DFT results

Nb4Co4SiGe3 (space group P-43m) by HSE06 -> volume 14.8 Å³/atom